Calculated properties

* monoclinic HfO2 (space group P21/c), W on Hf's site next to a vacancy of O, on the O site with 3 Hf neighbours at a mean 2.08 Å, net spin 1 μB at charge +3 and 2 μB at charge +2: DD-r2SCAN (remark: the spin is unsure; the pair isn't bound at some charges; the host also self-traps holes; such barriers missed their lab check, and real ones can be far lower) classical capture barrier from the configuration-coordinate curves (hole capture at charge +2) 1.10 eV, Marcus capture barrier (hole capture at charge +2) 1.03 eV
* 3C-SiC, B on the C site (B<sub>C</sub>), total magnetic moment 2 μB for q = +1 and 1 μB for q = 0: HISS (remark: from an extrapolated curve; such barriers missed their lab check, and real ones can be far lower) classical capture barrier from the configuration-coordinate curves (electron capture at charge +1) 1.53 eV
* beta-Ga<sub>2</sub>O<sub>3</sub> (space group No. 12), Be on the Ga site (Be<sub>Ga</sub>), 4-fold O-coordinated Ga site, mean distance 1.84 Å, total magnetic moment 1 μB for q = 0 and 0 μB for q = -1: DD-r2SCAN (remark: the carrier changes its orbital on the way; the host also self-traps holes; from an extrapolated curve; such barriers missed their lab check, and real ones can be far lower) classical capture barrier from the configuration-coordinate curves (hole capture at charge -1) 0.03 eV
* alpha-Al2O3 (space group R-3c), interstitial Fe, net spin 2 μB at charge +2 and 3 μB at charge +1, in a metastable form at charge +2: r²SCAN (remark: a lower electronic state was found; from an extrapolated curve; such barriers missed their lab check, and real ones can be far lower) classical capture barrier from the configuration-coordinate curves (electron capture at charge +2) 1.05 eV, classical capture barrier from the configuration-coordinate curves (hole capture at charge +1) 0.71 eV
* monoclinic ZrO<sub>2</sub> (space group No. 14), N in an interstitial position (N<sub>i</sub>), total magnetic moment 0 μB for q = +1 and 1 μB for q = 0, metastable configuration at q = +1: HSE06 (remark: a lower electronic state was found; one charge is never the lowest (negative U); the carrier changes its orbital on the way; one vibration describes it poorly; the host also self-traps holes; such barriers missed their lab check, and real ones can be far lower) classical capture barrier from the configuration-coordinate curves (hole capture at charge 0) 0.09 eV
* wurtzite GaN, Li–F defect pair (Li<sub>Ga</sub>–F<sub>i</sub>), total magnetic moment 1 μB for q = -2 and 0 μB for q = -3: DD-r2SCAN (remark: the pair isn't bound at some charges; such barriers missed their lab check, and real ones can be far lower) classical capture barrier from the configuration-coordinate curves (electron capture at charge -2) 0.00 eV, Marcus capture barrier (electron capture at charge -2) 0.00 eV, Marcus capture barrier (hole capture at charge -3) 0.61 eV
* zinc-blende GaAs (space group F-43m), Zn on Ga's site next to a vacancy of Ga, net spin 0 μB at charge -2 and 1 μB at charge -3: DD-r2SCAN (remark: the same atoms are lower as another defect; the spin is unsure; a lower electronic state was found; the pair isn't bound at some charges; one vibration describes it poorly; such barriers missed their lab check, and real ones can be far lower) classical capture barrier from the configuration-coordinate curves (electron capture at charge -2) 0.01 eV
* Si-I, Pt–Sb defect pair (Pt<sub>Si</sub>–Sb<sub>Si</sub>), total magnetic moment 0 μB for q = +1 and 1 μB for q = 0: HISS (remark: from an extrapolated curve; such barriers missed their lab check, and real ones can be far lower) classical capture barrier from the configuration-coordinate curves (electron capture at charge +1) 0.61 eV, classical capture barrier from the configuration-coordinate curves (hole capture at charge 0) 0.36 eV
* hafnium zirconium oxide (HfZrO<sub>4</sub>) (space group No. 7), S on the O site (S<sub>O</sub>), 2Hf+1Zr-coordinated O site (mean 2.11 Å), net spin polarization 1 μB in the +1 charge state and 0 μB in the 0 charge state: DD-r2SCAN (remark: one charge is never the lowest (negative U); the host also self-traps holes; from an extrapolated curve; such barriers missed their lab check, and real ones can be far lower) classical capture barrier from the configuration-coordinate curves (hole capture at charge 0) 0.31 eV
* anatase (TiO<sub>2</sub>), Ni on the Ti site (Ni<sub>Ti</sub>), total magnetic moment 0 μB for q = 0 and 1 μB for q = -1: r²SCAN (remark: the same atoms are lower as another defect; the host also self-traps holes; such barriers missed their lab check, and real ones can be far lower) classical capture barrier from the configuration-coordinate curves (hole capture at charge -1) 0.02 eV, Marcus capture barrier (hole capture at charge -1) 0.01 eV
* quartz (SiO<sub>2</sub>) (space group No. 154), Zr–vacancy defect pair (Zr<sub>Si</sub>–V<sub>Si</sub>), total magnetic moment 0 μB for q = -2 and 1 μB for q = -3, metastable configuration at q = -2: HISS (remark: it has rearranged away from the named sites; the same atoms are lower as another defect; a lower electronic state was found; one charge is never the lowest (negative U); an unsure charge correction; one vibration describes it poorly; such barriers missed their lab check, and real ones can be far lower) classical capture barrier from the configuration-coordinate curves (electron capture at charge -2) 0.13 eV, Marcus capture barrier (electron capture at charge -2) 0.04 eV
* InGaZnO4 (space group P2/m), Si on Ga's site next to interstitial F, with its cations ordered, net spin 2 μB at charge +2 and 1 μB at charge +1: DD-r2SCAN (remark: the same atoms are lower as another defect; the pair isn't bound at some charges; from an extrapolated curve; such barriers missed their lab check, and real ones can be far lower) classical capture barrier from the configuration-coordinate curves (electron capture at charge +2) 0.58 eV